Calculated properties

B₂H₆ on a Si(100)-(2×1) slab whose dimer atoms each carry one F (intact molecule, surface coverage 0.85 nm^-2) was studied in r2SCAN+rVV10, where its d_min(H_ads···Si_surf), nonbonded equals 3.02 Å and its maximum change in B–H bond length upon adsorption equals 0.010 Å. Within PBEsol on HSE06 geometries, the Hf-Hf pair (Hf_Al–Hf_Al) in wurtzite AlN (charge -1, spin 1/2, about Cs symmetry, nucleus: Al with 4 N at 1.85 to 1.91 Å, 3.34 Å from the atom with the most spin, mean of 2 alike) (remark: the isotropic part lacks core polarization) is found to have a ²⁷Al isotropic hyperfine coupling constant of 5.29 MHz and a ²⁷Al dipolar hyperfine coupling b (A_∥ = a_iso + 2b) of 0.37 MHz.